Calculated properties

Task: estimate the G0W0@ωB97X-D3(BJ)//ωB97X-D3(BJ) result for gaseous Rh(iPr-amd)(CO) (name: carbonyl(N,N'-diisopropylacetamidinato)rhodium) (remark: not checked against measurements).
Answer: electron binding energy of occupied level 31, numbered downward from the highest with degenerate levels taken together 33.7 eV